According to r²SCAN+rVV10, PdCs4P2S8 (P-1, No. 2) has an elastic constant C11 of 32.5 GPa, an elastic constant C12 of 9.1 GPa, an elastic constant C13 of 8.7 GPa, an elastic constant C22 of 29.3 GPa, an elastic constant C23 of 10.5 GPa and an elastic constant C33 of 37.1 GPa.

At the r²SCAN level, Ga2MgSr3 (P4/mmm, No. 123) shows an unscreened Drude plasma frequency ħω_p of 4.37 eV, a lowest principal unscreened plasma frequency of 3.80 eV, a lowest volume plasmon energy Ep of 10.27 eV, a LSPR quality factor −ε′/ε″ (λ = 633 nm) of 0.82, an αs (opaque sample) of 32 % and a luminous transmittance T_lum for a 10 nm thin film of 40 %.

At the r²SCAN level, Ru4CrV3 (Pmmm, No. 47) shows an electric field gradient (EFG) Vzz at chromium nuclei of 0.47 ×10²¹ V/m², an asymmetry parameter η of the Cr EFG tensor of 0.42, a magnitude of the Cr quadrupole coupling constant of 1.71 MHz and a highest nuclear quadrupole resonance frequency of chromium of 0.879 MHz.

At the r²SCAN+rVV10 level, Pt4Sr3Sb4 (Immm, No. 71) shows a density of 9.21 g/cm³.